First-principles data

crystal	space group	case	theory	remark	result
NbSi2	P6222	interstitial Ta	RPBE on r2SCAN geometries	not checked against measurements; it pushes an atom of Nb off its site	Ta defect formation energy (reference: elemental bulk Ta) 4.59 eV
interstitially incorporated Sn in amorphous In2O3	-	defect charge +4, E_F at mid-gap, mean over cells (lowest-energy site in each)	DD-PBE0 on r2SCAN geometries	not checked against measurements; a learned potential made the glass	solution energy referenced to the isolated Sn atom -8.17 eV
cubic tungsten mononitride	Pm-3m, #221	B_i center, lowest-energy site, B coordinated by 6 W, relative to α-rhombohedral B	r2SCAN	not checked against measurements	solution energy E_sol excluding zero-point energy -0.28 eV
cubic RuTi	Pm-3m, #221	Ga_Ru center	r2SCAN	not checked against measurements	solution energy of Ga relative to bulk Ga and bulk Ru 1.09 eV
orthorhombic rhodium silicide	Pnma, #62	Nb_Rh center, chemical-potential range limited by precipitation of the pure elements or by vacancies forming spontaneously, without other compounds as competing phases	r2SCAN	not checked against measurements; may not be converged with the cell's size	solution energy of Nb under Rh-rich conditions, relative to bulk Nb 1.95 eV; solution energy of Nb under Si-rich conditions, relative to bulk Nb 0.26 eV
Nb4N3	I4/mmm	F trapped at a vacancy of Nb, the lowest of the inequivalent Nb sites, F next to 5 Nb and 12 N, including the vacancy's formation, F taken from F2 gas, removed Nb referred to the pure element	r2SCAN+rVV10 on rescaled r2SCAN geometries	not checked against measurements	solution energy E_sol excluding zero-point energy -1.44 eV; solution energy including r2SCAN zero-point energy -1.44 eV
an extra Ga atom in amorphous SiOₓ with x = 1.75	-	charge +3, Fermi level at mid-gap, mean over cells' lowest sites	r2SCAN+rVV10 on r2SCAN geometries	not checked against measurements; the glass is a bond-switching model	E_sol vs. bulk Ga 6.74 eV; solution energy referenced to the isolated Ga atom 3.71 eV
interstitially incorporated Co in amorphous Zn2SiO4	-	q = 0, average of the lowest-energy sites of the cells	r2SCAN+rVV10 on r2SCAN geometries	not checked against measurements; a learned potential made the glass; charge or spin leaves the guest in some cells	E_sol vs. bulk Co 1.03 eV; solution energy referenced to the isolated Co atom -3.87 eV